Calculated properties

Crystal & Symmetry & Theory & Result \\
\hline
Sc3Fe5Co & P-3m1, trigonal & r2SCAN meta-GGA & volume 14.5 Å^3/atom \\
CaPbS2 & P4/mmm, tetragonal & r²SCAN+rVV10 & magnetization M 0.00 μB/atom \\
Nb10ZnAl4 (21-3) & P2/m, monoclinic & r2SCAN meta-GGA & E_surf 2.31 J/m² \\
Sr2CaSc2O6 & I4/mmm, tetragonal & r2SCAN meta-GGA & volume 14.4 Å^3/atom \\